Computed values

Calculations on a neutral Bi vacancy (VBi) in BiZr (P213) (32-atom cell) with r2SCAN (remark: doubtful: the result may have an error that comes from the set-up or the analysis) yield an average outward displacement of the defect's nearest neighbors of -0.040 angstrom.

Calculations on a neutral La vacancy (VLa) in Zn6Au3La2 (P31m) (33-atom cell) with r2SCAN yield an average outward displacement of the defect's nearest neighbors of -0.046 angstrom and a displacement d_max of the most displaced host atom of 0.216 angstrom.

Calculations on a neutral Al vacancy (VAl) (11-fold site) in Al6RhGe2 (P31m) (54-atom cell) with r2SCAN yield an average outward displacement of the defect's nearest neighbors of -0.018 angstrom and a displacement d_max of the most displaced host atom of 0.270 angstrom.

Calculations on a neutral Nb vacancy (VNb) in ordered Ta0.6Nb0.4W (P2/m) (40-atom cell) with r2SCAN yield an average outward displacement of the defect's nearest neighbors of -0.075 angstrom and a displacement d_max of the most displaced host atom of 0.120 angstrom.

With r2SCAN, we obtain for neutral antisite Pd on the Au sublattice (PdAu) in Sn2AuPdLa (P-1) (30-atom cell) an average outward displacement of the defect's nearest neighbors of -0.069 angstrom and a displacement d_max of the most displaced host atom of 0.086 angstrom.

Calculations on a neutral As vacancy (VAs) in ordered In0.5Al0.5P0.75As0.25 (Cmm2) (32-atom cell) with r2SCAN yield an average outward displacement of the defect's nearest neighbors of -0.231 angstrom and a displacement d_max of the most displaced host atom of 0.515 angstrom.

Calculations on a neutral Se vacancy (VSe) (site 3 of 4) in Pt3SnSe8 (C2/m) (24-atom cell) with r²SCAN+rVV10 yield an average outward displacement of the defect's nearest neighbors of 0.076 angstrom and a displacement d_max of the most displaced host atom of 0.116 angstrom.

Calculations on neutral antisite Ga on the Sb sublattice (GaSb) in GaCa4Sb (P4/mmm) (24-atom cell) with r2SCAN yield an average outward displacement of the defect's nearest neighbors of -0.131 angstrom and a displacement d_max of the most displaced host atom of 0.132 angstrom.

With r2SCAN, we obtain for a neutral Au vacancy (site 1 of 3) in Ba2Au4ZnGe3 (P-4m2) (30-atom cell) an average outward displacement of the defect's nearest neighbors of 0.108 angstrom and a displacement d_max of the most displaced host atom of 0.240 angstrom.

Calculations on a neutral Mg vacancy (VMg) (10-fold site) in Mg17Ba2 (R-3m) (38-atom cell) with r2SCAN yield an average outward displacement of the defect's nearest neighbors of -0.045 angstrom and a displacement d_max of the most displaced host atom of 0.079 angstrom.

With r2SCAN, we obtain for a neutral Si vacancy (VSi) (4-fold site) in RhSi2 (Cmce) (48-atom cell) an average outward displacement of the defect's nearest neighbors of -0.077 angstrom and a displacement d_max of the most displaced host atom of 0.166 angstrom.

Calculations on a neutral Ba vacancy (VBa) (site 1 of 2) in AlRuBa2O6 (R-3m) (40-atom cell) with r2SCAN (remark: not the ground state) yield an average outward displacement of the defect's nearest neighbors of 0.034 angstrom and a displacement d_max of the most displaced host atom of 0.301 angstrom.

Calculations on a neutral Pt vacancy (VPt) (site 1 of 2) in Pt2K3O4 (Cmcm) (36-atom cell) with r2SCAN yield an average outward displacement of the defect's nearest neighbors of 0.251 angstrom and a displacement d_max of the most displaced host atom of 0.300 angstrom.

With r2SCAN, we obtain for a neutral F vacancy in BiSF (P63mc) (24-atom cell) an average outward displacement of the defect's nearest neighbors of -0.053 angstrom and a displacement d_max of the most displaced host atom of 0.077 angstrom.

With r2SCAN, we obtain for a neutral Pt vacancy (VPt) (next to 4 Ni and 8 Pt) in NiPt6Cr (P4/mmm) (32-atom cell) an average outward displacement of the defect's nearest neighbors of -0.046 angstrom and a displacement d_max of the most displaced host atom of 0.066 angstrom.

With r2SCAN, we obtain for a neutral Co vacancy (VCo) in CoSrSi (P4/nmm) (24-atom cell) an average outward displacement of the defect's nearest neighbors of -0.258 angstrom and a displacement d_max of the most displaced host atom of 0.304 angstrom.

With r2SCAN, we obtain for neutral antisite Sr on the Mg sublattice (SrMg) in MgCaSrPSb (Cc) (30-atom cell) an average outward displacement of the defect's nearest neighbors of 0.191 angstrom and a displacement d_max of the most displaced host atom of 0.270 angstrom.

With r2SCAN, we obtain for a neutral N vacancy (VN) in ZrCrCN (R3m) (28-atom cell) (remark: not the ground state) an average outward displacement of the defect's nearest neighbors of 0.060 angstrom and a displacement d_max of the most displaced host atom of 0.073 angstrom.

With r2SCAN, we obtain for a neutral Co vacancy (VCo) in Co3LuB2 (P6/mmm) (36-atom cell) an average outward displacement of the defect's nearest neighbors of -0.012 angstrom and a displacement d_max of the most displaced host atom of 0.055 angstrom.

Calculations on a neutral Te vacancy (VTe) (4-fold site) in AuNiTe4 (P2/m) (24-atom cell) with r2SCAN (remark: doubtful: the result may have an error that comes from the set-up or the analysis) yield an average outward displacement of the defect's nearest neighbors of 0.197 angstrom.

Calculations on a neutral Ag-on-Al antisite (site 2 of 3) in Ag4Al3 (R3m) (28-atom cell) with r2SCAN yield an average outward displacement of the defect's nearest neighbors of 0.023 angstrom and a displacement d_max of the most displaced host atom of 0.053 angstrom.

With r2SCAN, we obtain for a neutral Rh vacancy in Rh (Fm-3m) (27-atom cell) an average outward displacement of the defect's nearest neighbors of -0.033 angstrom and a displacement d_max of the most displaced host atom of 0.033 angstrom.

Calculations on neutral antisite As on the P sublattice (AsP) (next to 4 Ga) in ordered In0.5Ga0.5P0.5As0.5 (P-4m2) (32-atom cell) with HSE06 yield an average outward displacement of the defect's nearest neighbors of 0.060 angstrom and a displacement d_max of the most displaced host atom of 0.060 angstrom.

With r2SCAN, we obtain for a neutral Pd vacancy (VPd) in AgPd2W (P4/mmm) (32-atom cell) an average outward displacement of the defect's nearest neighbors of -0.049 angstrom and a displacement d_max of the most displaced host atom of 0.074 angstrom.